Simulation summary

| Crystal | Symmetry | System | Method | Remark | Result |
|---|---|---|---|---|---|
| ordered Ge0.125Si0.875 | R3m | - | HSE06 hybrid DFT | - | calculated largest spacing between adjacent energy levels near the Fermi level 1.146 eV; calculated electronic gap between occupied and empty levels 1.146 eV |
| In2PAs | Cm | - | HSE06 hybrid DFT | - | calculated Eg 0.60 eV |
| Bi4Sb4SeSTe10 | P1 | - | PBE0 | doubtful: it includes the strain energy of another functional's geometry | ΔE_mix vs. Cm Bi2Sb2SeTe5 and Cm Bi2Sb2STe5 -0.382 meV per atom |
| Ag2NiSn | - | (100)-cut slab, thickness ≈ 9 Å, indices referred to the ordered cell, Co substituted for the outermost Ni | GGA-PBEsol | - | mean NN distance 2.699 Å; thickness d from the bottommost to the topmost atom 7.124 Å; distance from a substituted site to the nearest host atom in the film 2.569 Å |
| Co2HfSi2(100) surface | I4/mmm | 3.7 Å thick | GGA-PBEsol | - | mean NN distance 2.311 Å; film thickness t from the outermost nuclear positions 2.511 Å; closest atom–atom distance 2.215 Å |
| Sn3Se4S2 | P-1 | - | GLLB-SC | - | calculated Eg 1.65 eV |
| ZrTi2N3 | I4/mmm | (110) surface, 8.8 Å film | DFT-LDA | - | density of electronic states g(E) within roughly 0.2 eV on either side of the Fermi level 0.511 states/eV per atom |
| ordered Hf0.5Zr0.5SSe | C2/m | - | DFT-LDA | doubtful: the gap is so narrow that the bands may be crossed or inverted | calculated direct band gap 0.168 eV |